At the DFT-PBEsol level, RbAlSi (space group #194) (remark: doubtful: the gap is so narrow that the bands may be inverted) shows an effective mass of electrons of 0.22 mₑ. At the DFT-r2SCAN level, In₃Ga₃SSe₅ (space group #8) shows an effective mass of electrons of 0.16 mₑ.